{"formula": "interstitial N at the coincidence interface of RuAl(110) with N-terminated TiN(111)", "case": "1 solute per 1.64 nm², 13:21 surface unit cell match, twist angle 11.3°, TiN strain 1.7% and -1.2%", "xc": "DFT-r2SCAN", "remark": "not checked against measurements; an idealized interface, with no sites tried inside the TiN; the host has moments that may be an artifact", "free-surface segregation energy from an interstitial site in bulk RuAl (negative if bound) (solute on the TiN fracture surface) [eV]": 0.17}
{"formula": "boron interstitial at the coincident-site interface joining RuAl(110) to the Si-terminated 3C-SiC(111) face", "case": "1 solute per 1.64 nm², 13:20 surface unit cell match, twist angle 16.1°, SiC strain 0.8% and -1.3%", "xc": "DFT-r2SCAN", "remark": "not checked against measurements; an idealized interface, with no sites tried inside the SiC; the host has moments that may be an artifact; a lower, rearranged form isn't counted", "free-surface segregation energy from an interstitial site in bulk RuAl (negative if bound) (solute on the RuAl fracture surface) [eV]": -1.12}
{"formula": "RuAl(110) / TaN(0001) (WC type, Ta-terminated) coincidence interface containing interstitial H", "case": "1 solute per 1.51 nm², 6:10 surface unit cell match, twist angle 24.7°, TaN strain 1.6% and -0.5%", "xc": "DFT-r2SCAN", "remark": "not checked against measurements; an idealized interface, with no sites tried inside the TaN; its electronic state is unsure; the host has moments that may be an artifact; the conductor would break within itself first", "free-surface segregation energy from an interstitial site in bulk RuAl (negative if bound) (solute on the RuAl fracture surface) [eV]": -1.12}
{"formula": "RuAl(110)/Ti(0001) coincidence interface containing interstitial carbon", "case": "solute coverage 1 atom per 1.26 nm², 10:18 coincidence cell, 5.3° rotation, Ti strained -2.2% and -4.2%", "xc": "DFT-r2SCAN", "remark": "not checked against measurements; an idealized interface, with no sites tried inside the Ti; a lower, rearranged form isn't counted; the conductor would break within itself first", "free-surface segregation energy from an interstitial site in bulk RuAl (negative if bound) (solute on the RuAl fracture surface) [eV]": -1.05}